At the the study of doping limits (r²SCAN+rVV10, against HSE06's band edges) level, AlZnSbTe (Pmm2) shows an E_pin(p-type) − E_VBM of -0.01 eV and an n-type doping limit below the conduction band minimum of 0.36 eV.
At the HSE06 level, AgCuInGaTe4 (I-4) shows a calculated bandgap energy of 1.05 eV.
At the r²SCAN+rVV10 level, Al2Pd2La (P4/nmm) shows a volume of 19.5 Å3/atom.
At the r2SCAN level, a (001)-oriented TlPd5As surface (P4/mmm) shows a specific surface energy of 1.18 J/m2.
According to HSEsol, Bi2Te3O9 (P21/c) has a calculated direct gap Eg^dir of 4.06 eV, a calculated energy gap including spin-orbit interaction of 3.77 eV, a D_calc of 6.73 g/cm^3 and a formation energy with respect to competing phases of 46 meV atom⁻¹.
According to r2SCAN, a (100)-oriented PtBiS surface (P213) has a specific surface energy of 0.41 J/m2.
At the r²SCAN+rVV10 level, Bi16Al31ZrSb16 (C2) (remark: the magnetic order is undecided) shows a maximum magnetic moment on an individual atom of 0.55 Bohr magnetons, a spontaneous magnetization of 0.01 T and a FM stabilisation energy against the most favourable competing order of 0.0 meV per magnetic atom.
At the the study of doping limits (r²SCAN, against HSE06's band edges) level, AlInLi2Te4 (I-4) shows an n-type doping limit below the conduction band minimum of 0.54 eV and an E_pin(p-type) − E_VBM of 0.42 eV.
At the r2SCAN level, V2Sc4O9 (P-3c1) shows a volume of 11.2 Å3/atom.
According to r2SCAN, V2SmK2RbO8 (P-3m1) has a bulk modulus of 48 GPa.
At the PBEsol level, Rh2YGe2 (I4/mmm) shows a bulk modulus of 149 GPa.
At the r²SCAN+rVV10 level, a (150)-oriented ZnTi2N surface (Cmcm) shows a vacuum work function of 3.81 eV.